* am-Al2O3 with a surface F concentration of 7.2 at./nm², surface Al atom (bonded to 2 F and 2 O, and to F of the adsorbate; 1.0 Å below the adsorbate-free surface's top heavy atom) beside reacted F2 (split into 2 × F (on Al)), surface concentration Γ = 0.90 nm⁻²: r2SCAN+rVV10 (remark: one small patch, and a learned potential made the glass; the surface is metastable, as it has a lower form; other products may be lower) min. Al-F bond distance 1.66 Å, max. Al-F bond distance 1.76 Å, min. Al-O bond distance 1.89 Å, max. Al-O bond distance 2.04 Å, surface–adsorbate Al–F bond length 1.90 Å